DFT results

Formula	Case	Functional	Remark	¹¹⁵In C_Q [MHz]
amorphous InGaZnO4 of low density (4.75 g/cm³)	In atom (bonded to 5 O; to 6 O without the defect; 2.46 Å from the defect) at interstitial H (charge +1; as a hydroxyl; nearest metals Zn at 2.4 Å, In at 2.5 Å, Zn at 2.8 Å, Zn at 2.9 Å and Ga at 3.2 Å)	LAK on r2SCAN geometries	such values missed their lab check, which had only other elements; a learned potential made the glass; includes a lasting rearrangement of the glass	155